Computed values

Within RPBE//r²SCAN+rVV10, the reaction N-H* + RuCp2 → N-Ru(C5H5)* + CpH (RuCp2 = bis(cyclopentadienyl)ruthenium) on TiN(111) surface with 1 ML of NH at the lattice positions of the next N layer (simulation cell cross-section 0.93 nm²) (remark: not checked against measurements; the gaseous product is hardly bound there) is found to have a reaction energy from the separated reactants to the adsorbed products of 3.24 eV.
Within r²SCAN+rVV10, the reaction Ru(chd)(CO)2* + H2 → Ru(chd)(CO)(H2)* + CO on amorphous MoO3 with 4.1 OH per nm² (a model of molybdenum's native oxide), carrying the product of Ru(chd)(CO)3 → Ru(chd)(CO)2* + CO (1.46 nm² cell) (remark: not checked against measurements; one patch of a glass that a learned potential made; the precursor's own reaction is doubtful) is found to have a reaction energy between isolated reactants and isolated products of 1.25 eV.
Within r²SCAN+rVV10, the reaction O-[C4H12NSi]* + Hf(NMe2)4 → O-Hf(NMe2)3* + [C4H12NSi]NMe2 (Hf(NMe2)4 = tetrakis(dimethylamido)hafnium) at a full inhibitor layer of bis(dimethylamino)dimethylsilane (bound by SiMe2(NMe2)2 + H* → SiC4H12N* + C2H7N; 1.9 per nm²) on disordered RuO₂ adlayer on Ru(0001) with surface OH coverage of 3.8 per nm² (model of native RuOx on Ru) (simulation cell cross-section 1.57 nm²) (remark: not checked against measurements; one patch of a glass that a learned potential made) is found to have a reaction energy from the separated reactants to the adsorbed products of -0.76 eV and a reaction energy between isolated reactants and isolated products of -1.50 eV.
The reaction [C4H10O3Si]H* + MoCl5 → [C4H10O3Si]MoCl4* + HCl at a full inhibitor layer of butyltrihydroxysilane (bound by Si(nBu)(OH)3 + NH2* → SiC4H11O3* + NH3; 3.4 per nm²) on amorphous Si₃N₄ surface with 4.3 NH₂ nm⁻² and 4.3 NH nm⁻² (simulation cell cross-section 1.16 nm²) was studied in optB88-vdW//r²SCAN+rVV10 (remark: not checked against measurements; its edge-sharing tetrahedra may be unusually reactive; one patch of a glass that a learned potential made; the slab has a lower form), where its reaction energy from the separated reactants to the adsorbed products equals -0.15 eV and its reaction energy between isolated reactants and isolated products equals -0.01 eV.
Within HSE06-D3(BJ)//r²SCAN+rVV10, the reaction O-[C3H9Si]* + MoCl5 → O-MoCl4* + [C3H9Si]Cl at a full inhibitor layer of (dimethylamino)trimethylsilane (bound by SiMe3(NMe2) + H* → SiC3H9* + C2H7N; 3.3 per nm²), less one molecule per cell, on Si₀.₅Ge₀.₅(100) surface with each dimer's Si bearing OH and its Ge bearing H, on alternate sides of the dimer row (simulation cell cross-section 1.22 nm²) (remark: not checked against measurements; one random arrangement of the alloy) is found to have a reaction energy from the separated reactants to the adsorbed products of 0.22 eV and a reaction energy between isolated reactants and isolated products of -0.56 eV.
Within HSE06-D3(BJ)//r²SCAN+rVV10, the reaction Ru(C6H6)(chd·H)* + H2 → RuH(C6H6)* + chd·H2 on amorphous Al₂O₃ (7.2 OH per nm²) after chemisorption of Ru(C₆H₆)(chd) as O-Ru(C₆H₆)(chd·H)* at O-H* sites, with no ligand released (simulation cell cross-section 1.11 nm²) (remark: not checked against measurements; one patch of a glass that a learned potential made; the slab has a lower form) is found to have a reaction energy from the separated reactants to the adsorbed products of 0.35 eV, a reaction energy between isolated reactants and isolated products of 1.24 eV and an energy of desorption of the volatile product of 0.90 eV.
The reaction Ru(tmm)(CO)3 → Ru(tmm)(CO)2* + CO (Ru(tmm)(CO)3 = tricarbonyl(trimethylenemethane)ruthenium) at a full inhibitor layer of octylphosphonic acid (bound by OctPO3H2 + OH* → PC8H18O3* + H2O; 4.1 per nm²), less one molecule per cell, on amorphous SiO2 with 4.1 OH per nm² (1.45 nm² cell) was studied in ωB97M-V//r²SCAN+rVV10 (remark: not checked against measurements; one patch of a glass that a learned potential made; the reference layer relaxed to a lower form; the slab has a lower form), where its reaction energy from the separated reactants to the adsorbed products equals 1.37 eV.
Within RPBE//r²SCAN+rVV10, the reaction C8H10N* + H2O → PhNMe2 + OH* at a full inhibitor layer of N,N-dimethylaniline (bound by PhNMe2 → C8H10N* + ½ H2; 1.9 per nm²) on Ru(0001) (clean surface) (simulation cell cross-section 1.57 nm²) (remark: r2SCAN+rVV10 missed its lab check on layers' densities and losses) is found to have a reaction energy from the separated reactants to the adsorbed products of 0.10 eV, a reaction energy between isolated reactants and isolated products of -1.16 eV and an energy of desorption of the volatile product of -1.26 eV.
The reaction Ta(NMe2)5 → Ta(NMe2)4* + NMe2* (Ta(NMe2)5 = pentakis(dimethylamido)tantalum) at a full inhibitor layer of aniline (bound by aniline → C6H6N* + ½ H2; 2.7 per nm²) on W(110) (clean surface) (simulation cell cross-section 1.48 nm²) was studied in optB88-vdW//r²SCAN+rVV10 (remark: not checked against measurements; a product has no bond to the surface, and might desorb), where its reaction energy from the separated reactants to the adsorbed products equals 0.22 eV.
The reaction Hf(NMe2)4 → HfC8H24N4(H)* (in which the surface's O-H bond parts, with what it took from the surface in brackets; Hf(NMe2)4 = tetrakis(dimethylamido)hafnium) at a full inhibitor layer of pinacolborane (bound by HBpin + H* → BC6H12O2* + H2; 3.3 per nm²) on amorphous HfO2 with 6.7 OH per nm² (1.19 nm² cell) was studied in ωB97M-V//r²SCAN+rVV10 (remark: not checked against measurements; one patch of a glass that a learned potential made), where its reaction energy from the separated reactants to the adsorbed products equals 0.95 eV.
Within rev-vdW-DF2//r²SCAN+rVV10, the reaction [C4H10O3P]* + HfI4 → I* + [C4H10O3P]HfI3* at a full inhibitor layer of butylphosphonic acid (bound by BuPO3H2 → PC4H10O3* + ½ H2; 5.4 per nm²), less one molecule per cell, on Cu(111) (clean surface) (simulation cell cross-section 1.48 nm²) (remark: not checked against measurements; the reference layer relaxed to a lower form) is found to have a reaction energy from the separated reactants to the adsorbed products of -0.04 eV.
The reaction CoCp(CO)2 → C7H4CoO2* + H* (by C-H scission; CoCp(CO)2 = dicarbonyl(cyclopentadienyl)cobalt) on Co(0001) (clean surface) (simulation cell cross-section 0.84 nm²) was studied in rev-vdW-DF2//r²SCAN+rVV10 (remark: not checked against measurements; other bonds change too), where its reaction energy before product desorption, relative to the separated reactants, with the surface annealed equals -1.93 eV.
The reaction MoCl5 → MoCl4* + Cl* at a full inhibitor layer of hexanethiol (bound by HexSH → C6H13S* + ½ H2; 5.9 per nm²) on bare Mo(110) (1.54 nm² cell) was studied in rev-vdW-DF2//r²SCAN+rVV10 (remark: not checked against measurements; its electronic state is in doubt; the inhibitors move aside, over an unknown barrier), where its reaction energy from the separated reactants to the adsorbed products equals -0.80 eV.
Within r²SCAN+rVV10, the reaction Mo(NMe2)3* + H2 → MoH(NMe2)2* + HNMe2 (with further changes of bonds) on hydroxylated monoclinic ZrO2(-111), with 4.5 bridging OH per nm², carrying the product of O-H* + Mo(NMe2)4 → O-Mo(NMe2)3* + HNMe2 (simulation cell cross-section 1.33 nm²) (remark: not checked against measurements; a structure isn't fully relaxed; the precursor's own reaction is doubtful) is found to have a reaction energy from the separated reactants to the adsorbed products of 0.12 eV.
The reaction Ru(CO)3(chd·H)* + H2 → RuH(CO)3(chd·H)* + H* (with that H on an atom that held the fragment) on amorphous TiO2 with 4.1 OH per nm², carrying the product of O-H* + Ru(chd)(CO)3 → O-Ru(CO)3(chd·H)* (1.46 nm² cell) was studied in rev-vdW-DF2//r²SCAN+rVV10 (remark: not checked against measurements; one patch of a glass that a learned potential made), where its reaction energy from the separated reactants to the adsorbed products equals 0.23 eV.
Within RPBE//r²SCAN+rVV10, the reaction C4H10O3P* → C4H9O3P + H* at a full inhibitor layer of butylphosphonic acid (bound by BuPO3H2 → PC4H10O3* + ½ H2; 4.8 per nm²) on Pt(111) (clean surface) (simulation cell cross-section 1.67 nm²) (remark: r2SCAN+rVV10 missed its lab check on layers' densities and losses; other bonds change too; the reference surface relaxed to a lower form) is found to have a reaction energy ΔE, products fully separated of 0.62 eV and an energy of desorption of the volatile product of -0.30 eV.
The reaction [C4H9S]* + MoO2Cl2 → Cl* + [C4H9S]MoO2Cl at a full inhibitor layer of butanethiol (bound by BuSH → C4H9S* + ½ H2; 7.0 per nm²), less one molecule per cell, on bare Rh(111) (0.99 nm² cell) was studied in rev-vdW-DF2//r²SCAN+rVV10 (remark: not checked against measurements; its electronic state is in doubt; r2SCAN+rVV10's magnetism here may be an artefact; the reference layer relaxed to a lower form), where its reaction energy from the separated reactants to the adsorbed products equals 1.19 eV.
Within rev-vdW-DF2//r²SCAN+rVV10, the reaction MoCl5 → MoCl4* + Cl* at a full inhibitor layer of butanethiol (bound by BuSH + OH* → C4H9S* + H2O; 3.1 per nm²), less one molecule per cell, on amorphous Ta2O5 with 4.7 OH per nm² (1.27 nm² cell) (remark: not checked against measurements; in the adsorbed product the ligand only bridges to the surface; one patch of a glass that a learned potential made; other bonds change too; the inhibitors move aside, over an unknown barrier; the slab has a lower form) is found to have a reaction energy from the separated reactants to the adsorbed products of -1.15 eV.
Within r²SCAN+rVV10, the reaction Mo(C6H6)2 → Mo(C6H6)* + C6H6* on clean c-TaN(100), distorted (simulation cell cross-section 1.54 nm²) (remark: not checked against measurements; a structure isn't fully relaxed; the ideal slab's distortion is peculiar to this cell) is found to have a reaction energy from the separated reactants to the adsorbed products of -4.02 eV.
The reaction MoF4(μ-O)* + H2 → MoHF3(μ-O)* + HF on Si(100)-(2×1), with one H on each dimer atom, carrying the product of MoOF4 → MoOF4* (with new covalent bonds, with further changes of bonds) (simulation cell cross-section 1.18 nm²) was studied in r²SCAN+rVV10 (remark: not checked against measurements; other bonds change too; the precursor's own reaction is doubtful), where its reaction energy from the separated reactants to the adsorbed products equals 0.31 eV, its reaction energy between isolated reactants and isolated products equals 0.69 eV and its energy of desorption of the volatile product equals 0.38 eV.
Within rev-vdW-DF2//r²SCAN+rVV10, the reaction [C4H9S]* + Hf(NMe2)4 → NMe2* + [C4H9S]Hf(NMe2)3 (Hf(NMe2)4 = tetrakis(dimethylamido)hafnium) at a full inhibitor layer of butanethiol (bound by BuSH → C4H9S* + ½ H2; 6.5 per nm²) on clean NiAl (110) facet (simulation cell cross-section 0.92 nm²) (remark: not checked against measurements; a surface atom is drawn up, over an unknown barrier) is found to have a reaction energy from the separated reactants to the adsorbed products of 1.38 eV.